DFT results

DFT-r2SCAN predicts that Zr3Nb6Ge2C7 (R-3m, no. 166) has a density of 7.41 g cm⁻³, an energy above the convex hull of competing phases of 16 meV per atom, a cohesion energy of 7.24 eV/atom and a DOS at EF of 0.39 per eV per atom.

r2SCAN+rVV10 gives Li8Ta2O5F4 (P2/m, no. 10) a density of 5.81 g cm⁻³, an energy above the convex hull of competing phases of 72 meV per atom and a cohesion energy of 5.23 eV/atom.

DFT-r2SCAN predicts that LiSbO2 (C2/c, no. 15) has a density of 4.75 g cm⁻³, an energy above the convex hull of competing phases of 65 meV per atom and a cohesion energy of 4.14 eV/atom.

r2SCAN+rVV10 gives PtZrSe4 (R-3m, no. 166) a density of 6.85 g cm⁻³ and a cohesion energy of 4.81 eV/atom.

r2SCAN+rVV10 predicts that ThNI (P4/nmm, no. 129) has a density of 7.92 g cm⁻³, an energy above the convex hull of competing phases of -370 meV per atom and a cohesion energy of 6.26 eV/atom.

r2SCAN+rVV10 gives RbMgSF (Cmcm, no. 63) a density of 2.96 g cm⁻³, an energy above the convex hull of competing phases of 86 meV per atom and a cohesion energy of 3.98 eV/atom.

r2SCAN+rVV10 gives α-LiAlH4 a density of 0.96 g cm⁻³, an energy above the convex hull of competing phases of 36 meV per atom and a cohesion energy of 2.65 eV/atom. In the lab, it shows a density of 917 kg/m³ (298 K) and a cohesive energy of 1472.7 kJ/mol, or 2.5439 eV per atom (298.15 K, atomisation enthalpy at 298 K).

r2SCAN+rVV10 predicts that BiI3 (P-31m, no. 162) has a density of 5.69 g cm⁻³, an energy above the convex hull of competing phases of -142 meV per atom and a cohesion energy of 2.24 eV/atom. Experiment gives BiI3 (R-3) a cohesive energy of 1.62 eV per atom (heats of formation). Experiment gives BiI3 (hexagonal layered, R-3) a density of 5.8 g/cm³.

DFT-r2SCAN predicts that TlCu2Te2 (I4/mmm) has a density of 7.79 g cm⁻³, an energy above the convex hull of competing phases of -31 meV per atom, a cohesion energy of 3.08 eV/atom and a DOS at EF of 0.33 per eV per atom.

DFT-r2SCAN gives Sc2NH2 (P-3m1, no. 164) a density of 3.58 g cm⁻³, an energy above the convex hull of competing phases of 5 meV per atom, a cohesion energy of 4.82 eV/atom and a DOS at EF of 0.30 per eV per atom.

DFT-r2SCAN gives Rb3OCl (Cmcm, no. 63) a density of 3.37 g cm⁻³, an energy above the convex hull of competing phases of 17 meV per atom and a cohesion energy of 2.80 eV/atom.

DFT-r2SCAN predicts that BaMgSbH (P4/nmm, no. 129) has a density of 4.56 g cm⁻³ and a cohesion energy of 3.04 eV/atom.

r2SCAN+rVV10 predicts that CsAg3S2 (P-3m1, no. 164) has a density of 4.98 g cm⁻³, an energy above the convex hull of competing phases of 21 meV per atom and a cohesion energy of 3.23 eV/atom.

r2SCAN+rVV10 gives K2TeS2 (Cmc2_1, no. 36) a density of 3.13 g cm⁻³, an energy above the convex hull of competing phases of -27 meV per atom and a cohesion energy of 3.08 eV/atom.

DFT-r2SCAN gives Ba2BiMgO6 (Fm-3m) a density of 6.90 g cm⁻³, an energy above the convex hull of competing phases of 69 meV per atom, a cohesion energy of 4.69 eV/atom and a DOS at EF of 0.55 per eV per atom.

r2SCAN+rVV10 predicts that Tl2PdCl6 (Fm-3m, no. 225) has a density of 5.35 g cm⁻³, an energy above the convex hull of competing phases of -42 meV per atom and a cohesion energy of 2.87 eV/atom.